DFT results

When Ta3NbV (C2/m) is calculated with mBEEF (remark: doubtful: it includes the strain energy of another functional's geometry), the formation energy from the elements is 0.04 eV/atom.
When Mn$_{6}$Ta$_{5}$Hf (010) (Cmmm, #65) (12.9 Å thick film) is calculated with PBEsol, the surface energy γ is 3.20 J m⁻².
We ran rev-vdW-DF2 on Pb$_{3}$SnSe$_{4}$ (Cm, #8) and found that its average distance from Sn to its 3 nearest neighbors is 2.984 Å and its average distance from Pb to its 3 nearest neighbors is 3.067 Å.
We ran r2SCAN on the (010) surface of Ni3Cu (C2/m) (7.4 Å film) and found that its electronic density of states near the Fermi level (within about 0.2 eV) is 0.854 states/eV per atom, its spin polarization near the Fermi level is -65.68 % and its largest atomic spin magnetic moment is 0.850 Bohr magnetons.
We ran PBEsol on Al$_{2}$Ga$_{2}$NP$_{3}$ (11-20) (P3m1, #156) (3.7 Å thick film) and found that its surface energy γ is 0.48 J m⁻².
We ran r2SCAN on the $\mathrm{Cr_{Mo}}$ defect in MoMgN$_{2}$ (P6$_{3}$/mmc, #194) (doped with 25% chromium) and found that its lattice constant a is 2.883 Å, its unit-cell edge length c is 10.44 Å, its average distance from the dopant site to its 6 nearest neighbors is 2.040 Å and its relative change in volume per atom is -2.566 %.
When InAl2PAs2 (P3m1) is calculated with PBEsol, the lattice constant a is 4.044 Å and the unit-cell edge length c is 20.03 Å.
When the $\mathrm{Y_{Ca}}$ defect in Ca$_{2}$SiS$_{4}$ (Fddd, #70) (substitution level 1/8) is calculated with MS0 (remark: doubtful), the total spin magnetic moment of the cell is 0.925 Bohr magnetons and the largest atomic spin magnetic moment is 0.300 Bohr magnetons.
When La$_{6}$CN$_{2}$ (P-1, #2) is calculated with PBEsol, the atomic volume is 25.6 Å^3/atom.
We ran r2SCAN on the $\mathrm{Zr_{Ti}}$ defect in PdTiGe (P31m, #157) (substitution level 1/9) and found that its lattice constant a is 6.621 Å, its unit-cell edge length c is 3.741 Å, its average distance from the dopant site to its 11 nearest neighbors is 2.899 Å and its relative change in volume per atom is 1.213 %.
When the $\mathrm{Zn_{Cu}}$ defect (next to 3 In and 6 Y) in InCuY (P31m, #157) (substitution level 1/9) is calculated with PBEsol, the substitution energy is -0.09 eV.
We ran r2SCAN on Sn$_{2}$AuCo$_{3}$ (10-10) (P-3m1, #164) (11.2 Å thick film) and found that its average nearest-neighbour interatomic distance is 2.613 Å, its geometric slab thickness excluding atomic radii is 10.35 Å and its smallest interatomic separation is 2.543 Å.
When PtTa (110) (P4/nmm, #129) (14.2 Å thick film) is calculated with WC, the workfunction is 4.83 eV.
We ran PBEsol on Pb substituting for In in ScCd3InO6 (R3m) (1 in 4) (remark: doubtful: the moment doesn't fit the electron count, so bands are partly filled on this k-mesh) and found that its total spin magnetic moment of the cell is 0.556 Bohr magnetons and its largest atomic spin magnetic moment is 0.072 Bohr magnetons.
When Y2Sb (I4/mmm) is calculated with HSE06, the electronic density of states near the Fermi level (within about 0.4 eV) is 0.866 states/eV per atom.
When V$_{3}$O$_{7}$ (Pmmn, #59) is calculated with rVV10 (remark: doubtful: the moment doesn't fit the electron count, so bands are partly filled on this k-mesh), the largest atomic spin magnetic moment is 0.333 Bohr magnetons.
When TiZr$_{2}$S$_{6}$ (P-3m1, #164) is calculated with DD-r2SCANH, the computed maximum gap around the Fermi energy is 1.126 eV and the computed gap between the highest occupied and lowest unoccupied levels is 1.126 eV.
We ran LDA on WSi (P4/nmm, #129) (remark: doubtful: it includes the strain energy of another functional's geometry) and found that its formation energy from the elements is -0.32 eV/atom.
We ran HSE06 on the (100) surface of La2Ru2Al (Immm) (6.0 Å film) and found that its workfunction is 3.00 eV.
We ran HSE06 on the (100) surface of La5IrGa2 (Pbam) (19.8 Å film) and found that its computed bandgap is 0.00 eV.
When SnZnY (P6$_{3}$/mmc, #194) is calculated with PBEsol, the electronic density of states near the Fermi level (within about 0.4 eV) is 0.208 states/eV per atom.
We ran PET-MAD-S 1.6 (machine-learned potential) on GaAl$_{5}$Ni$_{4}$Pt$_{2}$ (I4mm, #107) (two dopants in close proximity) and found that its pair interaction energy (negative = attractive) is 0.163 eV.
When the $\mathrm{W_{V}}$ defect in GaAgV (P4/nmm, #129) (substitution level 1/8) is calculated with vdW-DF-cx, the electronic density of states near the Fermi level (within about 0.4 eV) is 0.484 states/eV per atom.
When Pd$_{4}$Sc$_{3}$Mg$_{2}$ (10-10) (P-3m1, #164) (7.9 Å thick film) is calculated with HSE06, the workfunction is 3.52 eV.
When Mg$_{5}$Se$_{2}$S$_{2}$Te (Cm, #8) is calculated with r2SCAN, the formation energy from the elements is -1.40 eV/atom.
We ran r2SCAN+SOC on PtScMg (10-10) (P-62m, #189) (12.3 Å thick film) (remark: doubtful: it includes the strain energy of another functional's geometry) and found that its surface energy γ is 1.33 J m⁻².
We ran PET-OMAD-S (machine-learned potential) on Ir$_{4}$Ru (100) (I4/m, #87) (6.0 Å thick film) and found that its surface energy γ is 3.47 J m⁻².
When the $\mathrm{Cd_{Al}}$ defect in Cr3Si-type AlNb$_{3}$ (doped with 25% cadmium) is calculated with SCAN, the electronic density of states near the Fermi level (within about 0.4 eV) is 1.164 states/eV per atom.
We ran HSEsol on the (10-10) surface of In5Sn (R32) (6.6 Å film) and found that its electronic density of states near the Fermi level (within about 0.2 eV) is 0.412 states/eV per atom.
When TiSiNbGe$_{3}$ (100) (C2, #5) (8.6 Å thick film) is calculated with PET-OMat-S (machine-learned potential), the surface energy γ is 1.38 J m⁻².
When Zn$_{3}$NiRh$_{2}$ (10-10) (P-3m1, #164) (10.8 Å thick film) is calculated with r2SCAN, the electronic density of states near the Fermi level (within about 0.2 eV) is 0.651 states/eV per atom.
We ran LDA on a sheet of PbMn2Br6 (C2/m) (2 layers) (remark: doubtful) and found that its direction-averaged hole mass m$_{h}$ (harmonic mean) is 0.769 m₀.